{"formula": "Cl2 adsorption complex on an isolated two-dimensional WS2 single layer", "case": "molecular adsorption, coverage 0.72 nm⁻²", "xc": "r2SCAN+rVV10", "net charge of the adsorbed species by Bader partitioning [e]": -0.09, "ΔE_vac on adsorption [eV]": 0.27}
{"formula": "AlH(CH3) on Al-terminated Al3Ta(110) with 17.2 preadsorbed Al atoms per nm²", "case": "1.4 nm² surface supercell", "xc": "rev-vdW-DF2", "net charge of the adsorbed species by Bader analysis [e]": -0.30, "adsorption-induced work function change [eV]": -0.05, "maximum harmonic vibrational wavenumber of the adsorbate [cm⁻¹]": 3018}